When BaCaPd2 (Amm2) is calculated with r²SCAN, the resistivity × MFP, worst axis is 135 ×10⁻¹⁶ Ω m².

When TaCu3Po4 (P-43m) is calculated with r²SCAN+rVV10, the main component V_zz of the EFG tensor at Ta is 0.00 ×10²¹ V/m², the main component V_zz of the EFG tensor at Cu is -1.89 ×10²¹ V/m², the copper electric field gradient (EFG) asymmetry parameter is 0.00, the Cu quadrupolar coupling magnitude is 10.0 MHz, the highest zero-field quadrupole resonance frequency of the Cu nuclei is 5.02 MHz and the main component V_zz of the EFG tensor at Po is -18.6 ×10²¹ V/m².

We ran r²SCAN+rVV10 on LiCrGeS3 (P2_1/m) and found that its electron effective mass along b is 1.2 m0, its m_e* (11° from [001]) is 3.8 m0 and its electron eff. mass (11° off the (100) normal) is 5.0 m0.

When FeNi2Pt (I-4m2) is calculated with r²SCAN, the density of states at the Fermi energy is 0.97 per eV per atom.

When Ba2In2Sn3 (C2/m) is calculated with r²SCAN, the second-order elastic constant C44 is 18.2 GPa, the second-order elastic constant C55 is 16.1 GPa, the second-order elastic constant C66 is 30.0 GPa, the second-order elastic constant C15 is -4.3 GPa, the second-order elastic constant C25 is -2.8 GPa and the second-order elastic constant C35 is -2.0 GPa.

We ran r²SCAN on Pd15AuBi4 (P4/mmm) and found that its plasma frequency ω_p is 2.39 eV, its RMS Fermi velocity is 3.52 ×10⁵ m/s, its interconnect figure of merit ρλ is 33.6 ×10⁻¹⁶ Ω m², its smallest intraband plasma frequency is 1.85 eV, its largest intraband plasma frequency is 2.61 eV and its ρλ product along the best axis is 28.0 ×10⁻¹⁶ Ω m².

When CaHfBr6 (P-31m) is calculated with r²SCAN+rVV10, the NN Hf–Br separation is 2.62 angstrom and the NN Ca–Br separation is 2.89 angstrom.

When Hf2Pt9Cu (P4/mmm) is calculated with r²SCAN, the unscreened free-electron (Drude) plasma energy is 4.09 eV, the lowest unscreened intraband plasma energy over electric-field directions is 3.52 eV, the α_s (opaque sample) is 41 %, the luminous transmittance of a 10 nm thick film is 12 %, the spectral extent of optical hyperbolicity is 0.00 eV and the mean imaginary part of the interband dielectric function from 800 to 2500 nm is 29.